LiYS2 [P3m1] / HSE (remark: doubtful: it includes the strain energy of another functional's geometry) / formation energy: -2.04 eV/atom
orthorhombic LuN3Y2 [Imm2] / SevenNet-0+D3(BJ) (machine-learned potential) / shear modulus (Hill average): 40.77 GPa / Young's modulus (Hill average): 110.3 GPa / Poisson's ratio (Hill average): 0.353 / longitudinal speed of sound in a polycrystal: 5.397 km/s / transverse speed of sound in a polycrystal: 2.574 km/s / elastic Debye temperature: 330.4 K